We ran r2SCAN on TmPtAl in Pnma, No. 62 and found that its electric field gradient Vzz at Al is -1.21 ×10²¹ V/m², its Al-site field-gradient asymmetry parameter is 0.79, its magnitude of the Al quadrupole coupling constant is 4.29 MHz and its highest NQR transition frequency for Al is 1.18 MHz. We ran r2SCAN+U on Cs5CaNi4F15 in P63/mmc and found that its electric field gradient Vzz at Ca is 1.03 ×10²¹ V/m², its Ca-site field-gradient asymmetry parameter is 0.00, its magnitude of the Ca quadrupole coupling constant is 1.02 MHz and its highest NQR transition frequency for Ca is 0.218 MHz. We ran r2SCAN on Ra2Mn2OSe2F2 in I4/mmm, No. 139 and found that its electric field gradient Vzz at Ra is -4.96 ×10²¹ V/m², its Ra-site field-gradient asymmetry parameter is 0.00, its electric field gradient Vzz at Mn is -6.42 ×10²¹ V/m², its Mn-site field-gradient asymmetry parameter is 0.16, its magnitude of the Mn quadrupole coupling constant is 51.2 MHz and its highest NQR transition frequency for Mn is 15.3 MHz. We ran r2SCAN on SrAg3Ga3 in R-3m, No. 166 and found that its electric field gradient Vzz at Sr is -1.72 ×10²¹ V/m², its Sr-site field-gradient asymmetry parameter is 0.00, its magnitude of the Sr quadrupole coupling constant is 12.7 MHz, its highest NQR transition frequency for Sr is 2.12 MHz, its electric field gradient Vzz at Ag is 5.03 ×10²¹ V/m² and its Ag-site field-gradient asymmetry parameter is 0.60. When CoSbSe in Pmn21, No. 31 is calculated with r2SCAN, the electric field gradient Vzz at Co is -1.34 ×10²¹ V/m², the Co-site field-gradient asymmetry parameter is 0.90, the magnitude of the Co quadrupole coupling constant is 13.6 MHz, the highest NQR transition frequency for Co is 2.66 MHz, the electric field gradient Vzz at Sb is 36.0 ×10²¹ V/m² and the Sb-site field-gradient asymmetry parameter is 0.18. We ran r2SCAN on GaCrS3 in C2/c, No. 15 and found that its electric field gradient Vzz at Ga is 4.14 ×10²¹ V/m², its Ga-site field-gradient asymmetry parameter is 0.71, its magnitude of the Ga quadrupole coupling constant is 17.1 MHz and its highest NQR transition frequency for Ga is 9.24 MHz. We ran r2SCAN on AgScSnS3 in Pnma, No. 62 and found that its electric field gradient Vzz at Sn is -9.27 ×10²¹ V/m² and its Sn-site field-gradient asymmetry parameter is 0.28. We ran r2SCAN on FeRh6Pd in P4/mmm, No. 123 and found that its electric field gradient Vzz at Fe is -1.04 ×10²¹ V/m², its Fe-site field-gradient asymmetry parameter is 0.00, its electric field gradient Vzz at Pd is -1.70 ×10²¹ V/m², its Pd-site field-gradient asymmetry parameter is 0.00, its magnitude of the Pd quadrupole coupling constant is 27.1 MHz and its highest NQR transition frequency for Pd is 8.13 MHz. We ran r2SCAN on MgAl2B28 in Cm, No. 8 and found that its electric field gradient Vzz at Mg is 2.01 ×10²¹ V/m², its Mg-site field-gradient asymmetry parameter is 0.48, its magnitude of the Mg quadrupole coupling constant is 9.66 MHz and its highest NQR transition frequency for Mg is 2.78 MHz. When V4Mn2Zn3C3 in C2/c, No. 15 is calculated with r2SCAN, the electric field gradient Vzz at Mn is -1.04 ×10²¹ V/m², the Mn-site field-gradient asymmetry parameter is 0.97, the magnitude of the Mn quadrupole coupling constant is 8.32 MHz and the highest NQR transition frequency for Mn is 2.21 MHz. We ran r2SCAN+U on CuIrF6 in P-1, No. 2 and found that its electric field gradient Vzz at Cu is 25.5 ×10²¹ V/m², its Cu-site field-gradient asymmetry parameter is 0.53, its magnitude of the Cu quadrupole coupling constant is 136 MHz and its highest NQR transition frequency for Cu is 70.9 MHz. We ran r2SCAN on Mg7Sb in Fm-3m, No. 225 and found that its electric field gradient Vzz at Sb is 0.00 ×10²¹ V/m².